* a-In-Zn-O (cation ratio In:Zn = 1:1), In atom (bonded to 6 O at 2.12 to 2.42 Å), defect-free, quenched sample 5: LAK on r²SCAN geometries (remark: such values missed their lab check, which had only other elements; a learned potential made the glass) C_Q (e²qQ/h) of ¹¹⁵In -58 MHz
* a-In-Zn-O (cation ratio In:Zn = 1:5), In atom (bonded to 6 O at 2.16 to 2.24 Å), defect-free, quenched sample 3: r²SCAN with semicore states (remark: such values missed their lab check, which had only other elements; a learned potential made the glass) C_Q (e²qQ/h) of ¹¹⁵In 199 MHz
* a-In-Zn-O (cation ratio In:Zn = 1:2), In atom (neighbours O at 2.08, 2.10, 2.12, 2.14 and 2.35 Å; nearest metal Zn at 3.00 Å; 2.36 Å from the defect) at an O vacancy (charge +2; the missing O was bonded to 2 In and 2 Zn; nearest metals In at 2.4 Å, Zn at 2.5 Å, Zn at 2.7 Å, In at 2.8 Å and Zn at 2.9 Å): LAK on r²SCAN geometries (remark: such values missed their lab check, which had only other elements; a learned potential made the glass; includes a lasting rearrangement of the glass) C_Q (e²qQ/h) of ¹¹⁵In 145 MHz, η_Q 0.80
* amorphous In-Ga-Zn oxide (In:Ga:Zn = 4:1:1), In atom (neighbours O at 2.08, 2.12, 2.18, 2.23 and 2.62 Å; H at 1.84 Å; nearest metal In at 2.96 Å; 1.84 Å from the defect) at an O vacancy holding one H (charge +1; as H on metal; the missing O was bonded to 3 In; nearest metals In at 2.1 Å, In at 2.2 Å, In at 2.9 Å, In at 3.7 Å and In at 3.7 Å): r2SCAN (remark: such values missed their lab check, which had only other elements; a learned potential made the glass) C_Q (e²qQ/h) of ¹¹⁵In -228 MHz, η_Q 0.19
* amorphous In-Ga-Zn oxide (In:Ga:Zn = 3:2:1), In atom (bonded to 5 O; 3.85 Å from the defect) at an O vacancy (charge 0; the missing O was bonded to 2 In, 1 Ga and 1 Zn; nearest metals Ga at 1.5 Å, In at 2.1 Å, In at 2.6 Å, Zn at 2.9 Å and Zn at 3.0 Å): HSE06 on r²SCAN geometries (remark: such values missed their lab check, which had only other elements; a learned potential made the glass) C_Q (e²qQ/h) of ¹¹⁵In 201 MHz
* a-In-Zn-O (cation ratio In:Zn = 2:1), In atom (bonded to 5 O; 3.98 Å from the defect) at interstitial H (charge +1; as a hydroxyl; nearest metals In at 2.6 Å, In at 2.6 Å, In at 2.7 Å, Zn at 2.8 Å and Zn at 2.9 Å): LAK on r²SCAN geometries (remark: such values missed their lab check, which had only other elements; a learned potential made the glass) C_Q (e²qQ/h) of ¹¹⁵In 311 MHz
* a-In-Zn-O (cation ratio In:Zn = 5:1), In atom (bonded to 6 O at 2.10 to 2.29 Å) (the lower in coupling of 2 such), defect-free, quenched sample 6: LAK on r²SCAN geometries (remark: such values missed their lab check, which had only other elements; a learned potential made the glass) C_Q (e²qQ/h) of ¹¹⁵In -146 MHz
* amorphous indium gallium zinc oxide with an atomic ratio of In:Ga:Zn = 3:1:1, In atom (bonded to 6 O; 3.67 Å from the defect) (the lower in coupling of 2 such) at an O vacancy with one H 2.7 Å away (charge -1; as H on metal; the missing O was bonded to 2 In and 1 Ga; the metals nearest to the vacant site are In at 1.5 Å, Ga at 1.7 Å, In at 2.9 Å, Zn at 3.2 Å and In at 3.3 Å): HSE06 on r²SCAN geometries (remark: such values missed their lab check, which had only other elements; a learned potential made the glass; metals trap two of the electrons, and in HSE06 such forms are almost never as stable as charge +1; includes a lasting rearrangement of the glass) C_Q (e²qQ/h) of ¹¹⁵In 164 MHz
* amorphous InGaZnO4 (cooled at 270 K/ps), In atom (bonded to 5 O; 2.67 Å from the defect) at interstitial H (charge +1; as a hydroxyl; nearest metals Zn at 2.3 Å, Zn at 2.6 Å, In at 2.7 Å, Ga at 2.7 Å and Zn at 2.7 Å): HSE06 on r²SCAN geometries (remark: such values missed their lab check, which had only other elements; a learned potential made the glass) C_Q (e²qQ/h) of ¹¹⁵In 365 MHz
* a-In-Ga-O (cation ratio In:Ga = 3:1), In atom (bonded to 6 O; 3.59 Å from the defect) at an O vacancy with one H 2.3 Å away (charge -1; as H on metal; the missing O was bonded to 4 In; the metals nearest to the vacant site are Ga at 1.6 Å, In at 2.2 Å, In at 2.3 Å, In at 2.6 Å and In at 3.7 Å): r2SCAN (remark: such values missed their lab check, which had only other elements; a learned potential made the glass; it may ionize in a larger cell; metals trap two of the electrons, and in HSE06 such forms are almost never as stable as charge +1) C_Q (e²qQ/h) of ¹¹⁵In 271 MHz, η_Q 0.48
* amorphous indium gallium zinc oxide with an atomic ratio of In:Ga:Zn = 5:1:3, In atom (bonded to 5 O; to 4 O without the defect; 3.76 Å from the defect) at an O vacancy holding one H (charge -1; as H on metal; the missing O was bonded to 4 In; nearest metals In at 1.8 Å, In at 1.9 Å, In at 2.1 Å, In at 2.8 Å and Ga at 3.7 Å): r2SCAN (remark: such values missed their lab check, which had only other elements; a learned potential made the glass; it may ionize in a larger cell; metals trap two of the electrons, and in HSE06 such forms are almost never as stable as charge +1) C_Q (e²qQ/h) of ¹¹⁵In 199 MHz, η_Q 0.69
* glassy In₂O₃, In atom (bonded to 5 O at 2.07 to 2.20 Å), defect-free, quenched sample 7: r²SCAN with semicore states (remark: such values missed their lab check, which had only other elements; a learned potential made the glass) C_Q (e²qQ/h) of ¹¹⁵In 82 MHz